F on O's site next to Mg on Si's site in α-quartz SiO2 (P3221) (charge 0, spin 1/2, about C1 symmetry, nucleus: Si with 4 O at 1.59 to 1.67 Å, 1.67 Å from the atom with the most spin) was studied in PBEsol on HSE06 geometries (remark: HSE06, which gave the structure, may spread the hole too far), where its spin density integrated over the atom's Voronoi cell equals -0.006 electrons.
Within LAK ΔSCF on r²SCAN geometries, a metal with a share of the trapped electrons at an O vacancy holding one H (charge -1; with two electrons trapped on metals) in InGaZnO$_{4}$ in the amorphous phase (remark: not checked against measurements; a learned potential made the glass; without the cell's charged background, about 0.2 eV higher per unit of positive charge; some sites may ionize in a larger cell; some sites aren't minima in HSE06; some sites include a lasting rearrangement of the glass; most sites are probably less stable than at charge +1) is found to have a Ga 2p binding energy minus its mean value in the defect-free film (averaged over 25 Ga sites) of -0.57 eV, a Ga 2p binding energy minus its mean value in the defect-free film (minimum over 25 Ga sites) of -1.15 eV, a Ga 2p binding energy minus its mean over Ga atoms in the defect-free film, highest of 25 sites where the atom in question is Ga of -0.04 eV, an In 3d binding energy minus its mean value in the defect-free film (averaged over 36 In sites) of -0.40 eV, an In 3d binding energy minus its mean value in the defect-free film (minimum over 36 In sites) of -1.03 eV and an In 3d binding energy minus its mean over In atoms in the defect-free film, highest of 36 sites where the atom in question is In of 0.44 eV.